Simulation summary

When the vacancy-sulfur pair (V_{Ga}–S_{O}) in β-gallium(III) oxide [C2/m] (on the Ga site with 4 O neighbours at a mean 1.84 Å and the O site with 3 Ga neighbours at a mean 1.87 Å, net spin 1 μB at charge +2 and 0 μB at charge +1, in a metastable form at charge +1) is calculated with HSE06 hybrid DFT (remark: it has rearranged away from the named sites; one charge is never the lowest (negative U); the same atoms are lower as another defect), the (2+/+) charge transition level above the VBM is 2.98 eV and the (2+/+) charge transition level below the CBM is 1.22 eV.
We ran HISS on self-trapped holes (a peroxide at charge +2) in amorphous Ga-Zn oxide (Ga:Zn = 1:5) (mean over sites at the top of the valence band) (remark: a learned potential made the glass; not checked against measurements, and a related check on crystals missed) and found that its (2+/0) charge transition level above the VBM is 1.14 eV.
When interstitial W in monoclinic HfO2 [P21/c] (net spin 1 μB at charge +3 and 0 μB at charge +2) is calculated with r2SCAN meta-GGA (remark: this method missed its lab check), the (3+/2+) charge transition level above the VBM is 2.41 eV and the (3+/2+) charge transition level below the CBM is 2.17 eV.
When the zinc-carbon pair (Zn_{Al}–C_{N}) in AlN (aluminum nitride) (in its lowest form at each charge) is calculated with DD-r2SCAN (remark: the spin is unsure; not checked against measurements), the (0/-) charge transition level above the VBM is 1.94 eV, the pressure coefficient of the (0/-1) charge transition level with respect to the valence band edge is 3 meV/GPa and the pressure coefficient of the depth of the (0/-1) charge transition level below the conduction band edge is 41 meV/GPa.
We ran r2SCAN+rVV10 with HSE06 band edges on cobalt on the magnesium site (Co_{Mg}) in ordered Mg0.5Zn0.5Se [P-4m2] (an ordered alloy) (remark: less sure for a partly filled d or f shell; the host's gap may be too narrow; this method missed its lab check) and found that its (+/0) charge transition level above the VBM is 0.27 eV, its (+/0) charge transition level below the CBM is 2.67 eV, its (0/-) charge transition level above the VBM is 2.68 eV and its (0/-) charge transition level below the CBM is 0.26 eV.
When ruthenium in an interstitial position (Ru_{i}) in ordered AlSb0.125As0.875 [F-43m] (an ordered alloy) is calculated with r2SCAN with HSE06 band edges (remark: a lower state may be missing; less sure for a partly filled d or f shell), the (2+/+) charge transition level above the VBM is 0.44 eV, the (2+/+) charge transition level below the CBM is 1.21 eV, the (+/0) charge transition level above the VBM is 0.89 eV and the (+/0) charge transition level below the CBM is 0.76 eV.
We ran r2SCAN with HSE06 band edges on manganese on the lithium site (Mn_{Li}) in ferroelectric lithium niobate (remark: less sure for a partly filled d or f shell; the host's gap is unsure; this method missed its lab check) and found that its (3+/2+) charge transition level above the VBM is 2.73 eV, its (3+/2+) charge transition level below the CBM is 2.31 eV, its (2+/+) charge transition level above the VBM is 2.97 eV, its (2+/+) charge transition level below the CBM is 2.06 eV, its (+/0) charge transition level above the VBM is 4.71 eV and its (+/0) charge transition level below the CBM is 0.32 eV.
We ran HSE06 hybrid DFT on nickel in an interstitial position (Ni_{i}) in sapphire (aluminum oxide) (net spin 1 μB at charge -1 and 0 μB at charge -2) (remark: one charge is never the lowest (negative U)) and found that its (-/2-) charge transition level above the VBM is 6.80 eV and its (-/2-) charge transition level below the CBM is 1.32 eV.
We ran HSE06 hybrid DFT on substitutional defect S_Te in an unsupported GaTe sheet one monolayer thick (remark: the defect holds the carrier little better than the perfect sheet does; such values missed their lab check) and found that its (+/0) charge transition level above the VBM is -0.29 eV, its (+/0) charge transition level below the CBM is 2.47 eV and its defect level ε(+1/0) with respect to the vacuum level is -6.02 eV.
We ran r2SCAN meta-GGA on the vacancy-lanthanum pair (V_{O}–La_{Hf}) in ordered Hf0.5Zr0.5O2 [Pc] (an ordered alloy, in its lowest form at each charge) (remark: not checked against measurements) and found that its (0/-) charge transition level above the VBM is 3.78 eV, its pressure coefficient of the (0/-1) charge transition level with respect to the valence band edge is 7 meV/GPa and its pressure coefficient of the depth of the (0/-1) charge transition level below the conduction band edge is 6 meV/GPa.
When N on O's site in anatase TiO2 [I41/amd] (net spin 2 μB at charge +3 and 1 μB at charge +2, in a metastable form at charge +3) is calculated with HISS (remark: one charge is never the lowest (negative U); this method missed its lab check), the (3+/2+) charge transition level above the VBM is 1.86 eV and the (3+/2+) charge transition level below the CBM is 2.61 eV.
We ran r2SCAN meta-GGA on carbon on the oxygen site (C_{O}) in MgO (magnesium oxide) (net spin 0 μB at charge +4 and 1 μB at charge +3) (remark: it has rearranged away from the named sites; one charge is never the lowest (negative U); an unsure charge correction; this method missed its lab check) and found that its (4+/3+) charge transition level above the VBM is 1.20 eV and its (4+/3+) charge transition level below the CBM is 4.49 eV.